Computed values

[r2SCAN+rVV10] I2Cl (C2): shortest I–Cl distance = 2.56 Å, dNN(I–I) = 2.85 Å